Simulation summary

Calculations on trigonal AlGa2P2As in P3m1 with PET-MAD-S 1.6 (machine-learned potential) yield an elastic constant C44 of 39.68 GPa, a Poisson's ratio (Hill average) of 0.246, a Vickers hardness (empirical estimate) of 6.840 GPa, a longitudinal speed of sound in a polycrystal of 5.818 km/s, a transverse speed of sound in a polycrystal of 3.377 km/s and an elastic Debye temperature of 403.5 K. With PET-OMat-S (machine-learned potential), we obtain for tetragonal ordered InP0.8As0.2 in I-4 an elastic constant C44 of 40.34 GPa, a Poisson's ratio (Hill average) of 0.270, a Vickers hardness (empirical estimate) of 4.576 GPa, a longitudinal speed of sound in a polycrystal of 4.504 km/s, a transverse speed of sound in a polycrystal of 2.527 km/s and an elastic Debye temperature of 278.9 K. With GFN1-xTB (tight binding), we obtain for tetragonal ZnCu2Cl4 in P-42m an elastic constant C44 of 12.42 GPa, a highest zone-centre vibration of the computed cell of 256.7 cm⁻¹, a Poisson's ratio (Hill average) of 0.349, a longitudinal speed of sound in a polycrystal of 3.222 km/s, a transverse speed of sound in a polycrystal of 1.550 km/s and an elastic Debye temperature of 182.3 K. Calculations on trigonal Cd2CaSb2 in P-3m1 with PBEsol yield an elastic constant C44 of 14.10 GPa, a Poisson's ratio (Hill average) of 0.310, a longitudinal speed of sound in a polycrystal of 3.426 km/s, a transverse speed of sound in a polycrystal of 1.798 km/s and an elastic Debye temperature of 197.4 K. With PET-MAD-S 1.6 (machine-learned potential), we obtain for trigonal WAlYO6 in P312 an elastic constant C44 of 82.59 GPa, a Poisson's ratio (Hill average) of 0.288, a longitudinal speed of sound in a polycrystal of 6.660 km/s, a transverse speed of sound in a polycrystal of 3.636 km/s and an elastic Debye temperature of 531.4 K. With PET-OMat-S+D3(BJ) (machine-learned potential), we obtain for tetragonal LuMgNS in P4/mmm an elastic constant C44 of 65.21 GPa, a Poisson's ratio (Hill average) of 0.214, a longitudinal speed of sound in a polycrystal of 5.999 km/s, a transverse speed of sound in a polycrystal of 3.620 km/s and an elastic Debye temperature of 480.9 K. Calculations on hexagonal Tl2ThF6 in P-62m with PBEsol yield an elastic constant C44 of 10.47 GPa, a Poisson's ratio (Hill average) of 0.400, a longitudinal speed of sound in a polycrystal of 2.857 km/s, a transverse speed of sound in a polycrystal of 1.168 km/s and an elastic Debye temperature of 152.6 K. Calculations on tetragonal SnZn4Sb in P4/mmm with MACE-MPA-0 (machine-learned potential) yield an elastic constant C44 of 18.91 GPa, a Poisson's ratio (Hill average) of 0.404, a longitudinal speed of sound in a polycrystal of 3.318 km/s, a transverse speed of sound in a polycrystal of 1.331 km/s and an elastic Debye temperature of 159.2 K. Calculations on tetragonal Cr7Nb in I4/mmm with PET-OMat-S (machine-learned potential) yield an elastic constant C44 of 74.71 GPa, a Poisson's ratio (Hill average) of 0.304, a longitudinal speed of sound in a polycrystal of 6.594 km/s, a transverse speed of sound in a polycrystal of 3.498 km/s and an elastic Debye temperature of 502.4 K. With PET-MAD-S 1.6 (machine-learned potential), we obtain for rhombohedral Al4CuMo in R-3m an elastic constant C44 of 85.59 GPa, a Poisson's ratio (Hill average) of 0.383, a longitudinal speed of sound in a polycrystal of 5.587 km/s, a transverse speed of sound in a polycrystal of 2.429 km/s and an elastic Debye temperature of 318.9 K. With PET-MAD-S 1.6 (machine-learned potential), we obtain for tetragonal InPd7 in I4/mmm an elastic constant C44 of 68.28 GPa, a Poisson's ratio (Hill average) of 0.375, a longitudinal speed of sound in a polycrystal of 4.306 km/s, a transverse speed of sound in a polycrystal of 1.926 km/s and an elastic Debye temperature of 259.9 K. Calculations on cubic Au2HfMg in Fm-3m with PBEsol yield an elastic constant C44 of 62.42 GPa, a Poisson's ratio (Hill average) of 0.366, a longitudinal speed of sound in a polycrystal of 3.727 km/s, a transverse speed of sound in a polycrystal of 1.716 km/s and an elastic Debye temperature of 219.6 K. With SevenNet-l3i5 (machine-learned potential), we obtain for tetragonal Cu4PtRuMg2 in I4/mmm an elastic constant C44 of 77.12 GPa, a Poisson's ratio (Hill average) of 0.329, a longitudinal speed of sound in a polycrystal of 4.716 km/s, a transverse speed of sound in a polycrystal of 2.379 km/s and an elastic Debye temperature of 329.6 K. Calculations on CuAg in I41/amd with MACE-MPA-0 (machine-learned potential) yield an elastic constant C44 of 43.12 GPa and a Poisson's ratio (Hill average) of 0.422. With EAM (force field), we obtain for tetragonal Mo3WTa in I4mm an elastic constant C44 of 114.9 GPa, a Poisson's ratio (Hill average) of 0.311, a longitudinal speed of sound in a polycrystal of 5.567 km/s, a transverse speed of sound in a polycrystal of 2.917 km/s and an elastic Debye temperature of 384.5 K. Calculations on trigonal Fe2DyO6 in P-31m with CHGNet 0.3.0 (machine-learned potential) yield an elastic constant C44 of 45.38 GPa, a Poisson's ratio (Hill average) of 0.401, a longitudinal speed of sound in a polycrystal of 5.049 km/s, a transverse speed of sound in a polycrystal of 2.055 km/s and an elastic Debye temperature of 303.4 K. With PET-OMAD-S (machine-learned potential), we obtain for hexagonal WVGe in P-62m an elastic constant C44 of 76.32 GPa, a Poisson's ratio (Hill average) of 0.347, a longitudinal speed of sound in a polycrystal of 5.171 km/s, a transverse speed of sound in a polycrystal of 2.504 km/s and an elastic Debye temperature of 343.4 K. Calculations on trigonal AsSeI in P3m1 with PET-OMat-S+D3(BJ) (machine-learned potential) yield an elastic constant C44 of 8.16 GPa and a Poisson's ratio (Hill average) of 0.265. Calculations on tetragonal Al4GaN2As3 in I-4m2 with PET-OMat-S (machine-learned potential) yield an elastic constant C44 of 72.07 GPa, a Poisson's ratio (Hill average) of 0.266, a Vickers hardness (empirical estimate) of 7.912 GPa, a longitudinal speed of sound in a polycrystal of 6.308 km/s, a transverse speed of sound in a polycrystal of 3.563 km/s and an elastic Debye temperature of 456.1 K. Calculations on rhombohedral InAgLi2Cl6 in R3 with MACE-MPA-0 (machine-learned potential) yield an elastic constant C44 of 4.69 GPa, a Poisson's ratio (Hill average) of 0.373, a longitudinal speed of sound in a polycrystal of 3.292 km/s, a transverse speed of sound in a polycrystal of 1.482 km/s and an elastic Debye temperature of 175.8 K. With EAM (force field), we obtain for tetragonal AuCuPd2 in P4/mmm an elastic constant C44 of 66.73 GPa, a Poisson's ratio (Hill average) of 0.391, a longitudinal speed of sound in a polycrystal of 4.036 km/s, a transverse speed of sound in a polycrystal of 1.706 km/s and an elastic Debye temperature of 234.5 K. Calculations on trigonal ordered AlAs0.5Sb0.5 in P3m1 with PET-MAD-S 1.6 (machine-learned potential) yield an elastic constant C44 of 27.25 GPa, a Poisson's ratio (Hill average) of 0.267, a Vickers hardness (empirical estimate) of 4.884 GPa, a longitudinal speed of sound in a polycrystal of 5.060 km/s, a transverse speed of sound in a polycrystal of 2.853 km/s and an elastic Debye temperature of 318.2 K. Calculations on rhombohedral ordered GaP0.4As0.4Sb0.2 in R3m with PBEsol yield an elastic constant C44 of 37.00 GPa, a Poisson's ratio (Hill average) of 0.255, a Vickers hardness (empirical estimate) of 6.090 GPa, a longitudinal speed of sound in a polycrystal of 4.961 km/s, a transverse speed of sound in a polycrystal of 2.844 km/s and an elastic Debye temperature of 332.1 K. With PET-MAD-S 1.6 (machine-learned potential), we obtain for tetragonal PbFr2Cl4 in I4/mmm an elastic constant C44 of 7.19 GPa, a Poisson's ratio (Hill average) of 0.279, a longitudinal speed of sound in a polycrystal of 2.652 km/s, a transverse speed of sound in a polycrystal of 1.468 km/s and an elastic Debye temperature of 142.8 K. With PET-MAD-S 1.6 (machine-learned potential), we obtain for trigonal V5Ti in P-3m1 an elastic constant C44 of 27.55 GPa, a Poisson's ratio (Hill average) of 0.442, a longitudinal speed of sound in a polycrystal of 4.910 km/s, a transverse speed of sound in a polycrystal of 1.589 km/s and an elastic Debye temperature of 223.5 K. With PET-OMAD-S (machine-learned potential), we obtain for tetragonal Al2PtRu3Ti2 in P4/mmm an elastic constant C44 of 92.37 GPa, a Poisson's ratio (Hill average) of 0.282, a longitudinal speed of sound in a polycrystal of 5.931 km/s, a transverse speed of sound in a polycrystal of 3.266 km/s and an elastic Debye temperature of 451.3 K. With PET-OMat-S+D3(BJ) (machine-learned potential), we obtain for trigonal ordered Cd0.375Zn0.625S0.625Se0.375 in P3m1 an elastic constant C44 of 19.38 GPa, a Poisson's ratio (Hill average) of 0.336, a longitudinal speed of sound in a polycrystal of 4.409 km/s, a transverse speed of sound in a polycrystal of 2.190 km/s and an elastic Debye temperature of 258.2 K. Calculations on rhombohedral In4CdP4S in R3m with PET-OMAD-S (machine-learned potential) yield an elastic constant C44 of 24.33 GPa, a Poisson's ratio (Hill average) of 0.300, a longitudinal speed of sound in a polycrystal of 4.573 km/s, a transverse speed of sound in a polycrystal of 2.446 km/s and an elastic Debye temperature of 276.9 K. With PET-OMat-S (machine-learned potential), we obtain for CaPtTe in I41md an elastic constant C44 of 7.43 GPa, a Poisson's ratio (Hill average) of 0.400, a longitudinal speed of sound in a polycrystal of 3.211 km/s, a transverse speed of sound in a polycrystal of 1.310 km/s and an elastic Debye temperature of 150.1 K. With vdW-DF2, we obtain for Na2ZnOTe in P4/mmm an elastic constant C44 of 32.73 GPa, a Poisson's ratio (Hill average) of 0.267, a longitudinal speed of sound in a polycrystal of 3.900 km/s, a transverse speed of sound in a polycrystal of 2.200 km/s and an elastic Debye temperature of 269.2 K. Calculations on rhombohedral ZnCd6Se3Te4 in R3m with SevenNet-l3i5+D3(BJ) (machine-learned potential) yield an elastic constant C44 of 10.30 GPa, a Poisson's ratio (Hill average) of 0.373, a longitudinal speed of sound in a polycrystal of 3.220 km/s, a transverse speed of sound in a polycrystal of 1.451 km/s and an elastic Debye temperature of 154.9 K. Calculations on rhombohedral InRbO2 in R-3m with PET-OMAD-S (machine-learned potential) yield an elastic constant C44 of 38.12 GPa, a Poisson's ratio (Hill average) of 0.278, a longitudinal speed of sound in a polycrystal of 4.981 km/s, a transverse speed of sound in a polycrystal of 2.763 km/s and an elastic Debye temperature of 368.4 K.